## Li₂Ta₂Ir₂GaAl (P4̄m2, no. 115)
DFT (r2SCAN) results
E_form: -0.70 eV per atom

## LiHoZrS4 (Imma)
DFT (r2SCAN) results
electron effective mass for density of states calculations: 0.59 m₀
effective density of states at the conduction band edge at 300 K: 1.1e+19 cm⁻³
energy separation to the next conduction band: 0.20 eV
m_h*: 0.83 m₀
m_h* (DOS): 0.95 m₀
effective density of states at the valence band edge at 300 K: 2.3e+19 cm⁻³

## Rb₂Li₂NpTe₄ (C2/m, no. 12)
r2SCAN+rVV10 results
electron effective mass for density of states calculations: 8.6 m₀
effective density of states at the conduction band edge at 300 K: 6.4e+20 cm⁻³
energy offset of the next same-spin conduction band: 0.01 eV
m_h*: 1.5 m₀
m_h* (DOS): 2.5 m₀
effective density of states at the valence band edge at 300 K: 9.7e+19 cm⁻³

## scandium sesquisulfide (P3̄m1, no. 164)
r2SCAN+rVV10 results
CBM effective mass: 0.70 m₀

## DyFe₂Ge₂ (I4/mmm, no. 139)
DFT (r2SCAN) results
elastic stiffness C11: 173 GPa
elastic stiffness C12: 97.3 GPa
elastic stiffness C13: 74.1 GPa
elastic stiffness C33: 197 GPa
elastic stiffness C44: 57.1 GPa
elastic stiffness C66: 85.5 GPa

## ScMgNiIr (F-43m)
DFT (r2SCAN) results
shear modulus μ: 58.0 GPa
modulus of elasticity: 152 GPa
negative ratio of transverse to axial strain: 0.31
ρ_calc: 8.72 g/cm^3
bulk modulus B: 133 GPa
elastic anisotropy index Aᵁ: 0.82

## SrNiSi (P2₁/c, no. 14)
DFT (r2SCAN) results
interband imaginary permittivity ε″ at 3 eV: 7.7
interband imaginary permittivity ε″ at 5 eV: 6.0

## ZrTi₂Fe₃ (P4/mmm, no. 123)
DFT (r2SCAN) results
interband imaginary permittivity ε″ at 0.5 eV: 46
interband imaginary permittivity ε″ at 0.75 eV: 28
interband imaginary permittivity ε″ at 1 eV: 24
interband imaginary permittivity ε″ at 1.25 eV: 22
interband imaginary permittivity ε″ at 1.5 eV: 20
interband imaginary permittivity ε″ at 2 eV: 19

## HfRu₂IrB (P4/mmm, no. 123)
DFT (r2SCAN) results
electronic density of states N(E_F) with SO coupling: 0.26 per eV per atom
cohesive energy including spin-orbit coupling: 6.81 eV per atom

## Ni₃Ga (P6₃/mmc, no. 194)
DFT (r2SCAN) results
DOS at E_F: 0.69 per eV per atom

## K₃BiAs₆Se₁₂ (P3̄, no. 147)
hybrid DFT (HSE06) results
calculated smallest direct band-gap energy E_g,dir: 2.08 eV
calculated energy gap including spin-orbit interaction: 1.81 eV
calculated direct band gap with SOC: 1.81 eV

## Nb2V2C3 (C2/m)
DFT (r2SCAN) results
optical reflectivity R at 450 nm: 50 %
optical reflectivity R at 550 nm: 51 %
optical reflectivity R at 633 nm: 55 %
optical reflectivity R at 650 nm: 56 %